Formula; System; Method; Remark; Result
amorphous SiO2 with 4.1 OH per nm²; band of the O-H stretch of hydrogen-bonded OH bonded to Si (one mode per cell) at the reacting site after the step O-H* + O-HfCl3* → (O)2HfCl2* + HCl (earlier: HfCl4 binds at O-H and loses Cl as HCl), 1.5 nm² cell; PBEsol; "such values missed their lab check in r2SCAN+rVV10; one small patch, and a learned potential made the glass; the product may have lower forms"; harmonic wavenumber 3345 cm-1
otherwise H-covered Si(001)-2×1, with its top layer of Ge; band of the wag of BH2 bonded to two Ge (one mode per cell) at the reacting site after the step B2H6(g) → BH3* + BH3(g) (at the two atoms of one dimer (bare Ge and bare Ge)), cell area 2.4 nm²; r2SCAN+rVV10; the product may have lower forms; "harmonic wavenumber 739 cm-1; harmonic wavenumber with D in place of H 560 cm-1"
ferroelectric orthorhombic HfO₂; hydrogen in an interstitial position neighboring a silicon dopant on a hafnium site (Hᵢ–Si_Hf), charge -1, C1 symmetry, local vibrational mode: the highest of 6, mainly a stretch of Si-H; RPBE at r2SCAN's lattice; -; harmonic wavenumber 2706 cm-1
hydroxylated α-Al₂O₃(0001) surface with 15.3 bridging OH groups per nm²; "band of the Si-O stretch of O bonded to two Al and Si (mixed with the skeletal bend at Si bonded to three C and O; one mode per cell) at the reacting site after the step O-H* + SiMe3Cl → O-SiMe3* + HCl, cell area 1.4 nm²"; rev-vdW-DF2; "such values missed their lab check in r2SCAN+rVV10; the product may have lower forms"; harmonic wavenumber 890 cm-1
(0001) face of beta-Si₃N₄ carrying 6.0 NH₂ sites and 6.0 NH sites per nm²; "band of the N-H stretch of weakly hydrogen-bonded NH bonded to two Si (mixed with the antisymmetric N-H stretch of NH2 bonded to Hf and Si; one mode per cell) at the reacting site after the step N-H* + Hf(NMe2)4 → N-Hf(NMe2)3* + HNMe2, cell area 1.5 nm²"; PBEsol; "such values missed their lab check in r2SCAN+rVV10; the product may have lower forms"; harmonic wavenumber 3411 cm-1